Computed values

Formula; Case; Theory; Remark; In 1s binding energy shift in the initial-state approximation, relative to the In mean in the pristine film [eV]; Initial-state ΔBE(In 1s) vs. the same atom without the defect [eV]
low-density amorphous InGaZnO4 (5.24 g/cm³); "In atom (bonded to 5 O; 2.91 Å from the defect) at an O vacancy holding two H (charge 0; as two H on metals; the missing O was bonded to 2 In and 1 Ga; nearest metals Ga at 1.8 Å, In at 2.3 Å, In at 2.4 Å, Ga at 3.2 Å and Ga at 3.4 Å)"; DFT-r2SCAN; "not checked against measurements; a learned potential made the glass; with the core hole its sign may differ"; -0.01; 0.03